DFT results

crystal & space group & case & expt. & method & WF [eV] \\
\hline
YCo₃B₂ (101̄2) surface & P6/mmm & without spin polarization & - & RPBE & 3.63 \\
Mg3Pt5 & Cmmm & (111) surface & - & r2SCAN meta-GGA & 4.22 \\
Sc₂TiPt₃ (1 0 3) surface & P4/mmm & - & - & r2SCAN meta-GGA & 3.75 \\
α-Zr & P63/mmc & (0001) surface & Zr (P63/mmc): work function = 4.06 eV & r2SCAN+rVV10 & 4.34 \\
TmPdGa₅ (1 0 1) surface & P4/mmm & - & - & r2SCAN meta-GGA & 3.73 \\
SmAgAs₂ (4 1 1) surface & Pnma & - & - & r2SCAN meta-GGA & 4.29 \\
Zr₂Cu₂Si₃ (1 0 3) surface & P4/nmm & - & - & r2SCAN meta-GGA & 3.82 \\
MnPd₇As₂ (1 1 8) surface & I4/mmm & - & - & r2SCAN meta-GGA & 4.85 \\
Ti₂Nb₂C₃ (3 1 1̄) surface & C2/m & - & - & r2SCAN meta-GGA & 3.97 \\
Lu₃TlC (3 1 0) surface & Pm3̄m & - & - & r2SCAN meta-GGA & 3.14 \\
TbDy₂Pd (0 2 1) surface & Pnma & - & - & r2SCAN meta-GGA & 3.23 \\
Dy₄RuTe (1 0 2) surface & Pnma & - & - & r2SCAN meta-GGA & 3.28 \\
TiV₂C₂ (0 1 0) surface & Immm & - & - & r2SCAN meta-GGA & 4.02 \\
Cu6Ge & R-3m & (11-20) surface & - & r2SCAN meta-GGA & 4.86 \\
Zr₂Zn₂Al (1 1 1) surface & Cmmm & - & - & r2SCAN meta-GGA & 4.02 \\
MgZr2In3 & Cmmm & (131) surface & - & r2SCAN meta-GGA & 4.15 \\
Ti₅GaSb₂ (4 1 1) surface & I4/mcm & - & - & r2SCAN meta-GGA & 3.85 \\
TiGeSi & Cmcm & (041) surface & - & r2SCAN meta-GGA & 4.73 \\
NiAs-type PtSn (112̄0) surface & - & - & - & RPBE & 4.39 \\
SrCu₂Ga (101̄4) surface & R3̄m & - & - & r2SCAN+rVV10 & 3.25 \\
Pd₈Au₂Hg (1 1 2) surface & C2/m & - & - & r2SCAN meta-GGA & 5.17 \\
Sc₃AlSi₂ (1 1 3) surface & Cmcm & - & - & r2SCAN+rVV10 & 4.16 \\
UWC2 & Pnma & (011) surface & - & r2SCAN meta-GGA & 2.47 \\
LiMg₂Ga (3 3 1) surface & Fm3̄m & - & - & r2SCAN meta-GGA & 3.40 \\
Nb₅Si₄ (1 0 0) surface & P4₁2₁2 & - & - & r2SCAN meta-GGA & 4.35 \\
tetragonal Mn2B & I4/mcm & (111) surface & - & r2SCAN meta-GGA & 4.39 \\
Pd₇B₃ (101̄0) surface & P6₃mc & - & - & r2SCAN meta-GGA & 4.65 \\
Gd₂Tl (101̄0) surface & P6₃/mmc & - & - & r2SCAN meta-GGA & 3.11 \\
DyPt2In & P63/mmc & (10-13) surface & - & DFT (PBEsol) & 3.92 \\
HfCu₂ (1 1 2) surface & I4/mmm & - & - & r2SCAN meta-GGA & 3.47 \\
YNi₄Pt (1 3 1) surface & Cmmm & - & - & r2SCAN meta-GGA & 4.27 \\
NiRh₃Zn₄ (1 0 4) surface & P4/mmm & without spin polarization & - & r2SCAN meta-GGA & 4.80 \\